Crystal; Symmetry; System; expt.; Theory; Remark; Result
ordered SnPtS3.5Te0.5; #8; [001]–[010] shear strain: +5.4%; -; PBEsol; -; minimum optical phonon frequency ω_min at the Γ point (imaginary modes negative) 65.49 cm^-1
LiLu2RuO6; #14; -; -; r2SCAN-L; -; max. atomic spin moment ms 1.960 Bohr magnetons
CaYC4; #65; -; -; PET-MAD-S 1.6 (machine-learned potential); without LO-TO splitting; highest optical phonon frequency at Γ 1831 cm^-1
ordered HfSn0.5Ge0.5O4; #21; -; -; r²SCAN; -; average volume per atom 13 Å^3/atom
NaGeP; #156; -; -; GW (G0W0@HSE06); -; theoretical minimum vertical band gap 2.589 eV
ordered RbBr0.75I0.25; #65; -; -; LC-ωPBE; without LO-TO splitting; highest optical phonon frequency at Γ 94 cm^-1
Al3P2As; I-4m2; -; -; r²SCAN; doubtful; CBM effective mass 0.33 m₀
ordered Sc0.2Ga0.4Al0.4N; #160; -0.5% (0001) biaxial strain; -; PET-OMat-S (machine-learned potential); -; minimum optical phonon frequency ω_min at the Γ point (imaginary modes negative) 71.04 cm^-1
CuSiO3 (copper metasilicate); #51; under uniaxial strain of -1.5% in the [010] direction; -; PET-OMat-S+D3(BJ) (machine-learned potential); "not the ground state; without LO-TO splitting"; highest optical phonon frequency at Γ 956 cm^-1
ordered Mg0.5Zn0.5Zr3O; #225; -; -; HSE06; -; average volume per atom 18 Å^3/atom
AuAg2Sn; I-4m2; -; -; r²SCAN; -; "a 4.371 Å; c 7.930 Å; density ρ 11.65 g/cm³; average nearest-neighbor distance ⟨dNN⟩ 2.951 Å"
Ba2CN2F2; #164; -; -; PBEsol; doubtful: two programs disagree under PBEsol; hole eff. mass (directional harmonic avg.) 6.324 m₀
ordered Cd0.25Zn0.75O; #115; under uniaxial strain of -1% in the [001] direction; -; MACE-MPA-0 (machine-learned potential); without LO-TO splitting; highest optical phonon frequency at Γ 508 cm^-1
ordered Mg0.5Zn0.5O; #65; at p = 4.5 GPa; -; rigid-ion Morse (force field); -; average volume per atom 12 Å^3/atom
Li2TiSe3; Imm2; -; -; PBEsol; -; ΔEf -1.1 eV/atom
infinite-layer SrCuO2; -; [110]–[001] shear strain: +4.5%; -; r2SCAN+rVV10; -; "electronic density of states near the Fermi level (within about 0.2 eV) 0.173 states/eV per atom; average Fermi velocity 6.950 10⁵ m/s"
B19 VPt; #51; -; -; optB88-vdW; -; "electronic density of states near the Fermi level (within about 0.2 eV) 1.060 states/eV per atom; average Fermi velocity 3.056 10⁵ m/s"
PtN2O2; #166; at p = 2 GPa; -; rVV10; -; theoretical minimum vertical band gap 2.059 eV
AlP (aluminum phosphide); #136; under uniaxial strain of -3% in the [001] direction; "unstrained AlP (cubic, F-43m): thermal conductivity = 92 W/(m K); unstrained AlP (zincblende, F-43m): thermal conductivity = 0.9 W/(cm K)"; PBEsol; -; "minimum optical phonon frequency ω_min at the Γ point (imaginary modes negative) 43.59 cm^-1; isotropic average of the lattice thermal conductivity tensor at 300 K 34.71 W m-1 K-1; in-plane (⊥ c) lattice thermal conductivity at 300 K 30.73 W m-1 K-1; κL,c(300 K) 42.66 W m-1 K-1; directionally averaged lattice thermal conductivity at 300 K without isotope scattering 34.71 W m-1 K-1"
Hf3S; #167; using the Ti3S cell parameters; -; MS1; -; theoretical Eg 0.0 eV
Cd2GeO4; C2/m; -; -; PBEsol; -; "hole eff. mass (directional harmonic avg.) 1.397 m₀; Voigt–Reuss–Hill shear modulus 34.66 GPa; polycrystalline Young's modulus (Hill) 94.16 GPa; isotropic Poisson ratio (VRH) 0.358; longitudinal wave velocity of the polycrystalline aggregate 4.636 km/s"
ordered Sn0.5Si0.5O2; #173; -; -; r²SCAN; -; average volume per atom 19 Å^3/atom
ScNaF4; #123; -; -; PBEsol; -; CBM effective mass 2.98 m₀
Al7As5Sb2; #119; -; -; PBEsol; without LO-TO splitting; highest optical phonon frequency at Γ 369 cm^-1